Calculations on the V_Cu^× defect in BaCuTe2 (P4/nmm, #129) (Cu-rich chemical potentials) with r2SCAN+rVV10 yield a formation energy of 0.41 eV. Calculations on the V_Al^× defect in ThPtAl3 (I4mm, #107) (Al-rich chemical potentials) with r2SCAN yield a formation energy of 2.32 eV. Calculations on the V_O^× defect in tephroite (Mn2SiO4) (O-rich chemical potentials) with r2SCAN yield a formation energy of 5.57 eV. With r2SCAN+rVV10, we obtain for a neutral Te vacancy in AgZn2InTe4 (I-42m) (Te-rich) a formation energy of 2.36 eV. Calculations on the V_Ba^× defect in BaAg2Al3 (P6/mmm, #191) (Ba-rich chemical potentials) with r2SCAN yield a formation energy of 2.86 eV. Calculations on a neutral N vacancy in antiperovskite Ca3BiN (Pm-3m) (N-rich) with r2SCAN+rVV10 yield a formation energy of 3.30 eV. With r2SCAN, we obtain for the V_N^× defect in Ba2Ni2CuN2 (Cmce, #64) (N-rich chemical potentials) a formation energy of 2.40 eV. With r2SCAN, we obtain for the V_N^× defect in Ta2W3N6 (P63/mcm, #193) (N-rich chemical potentials) a formation energy of 3.13 eV.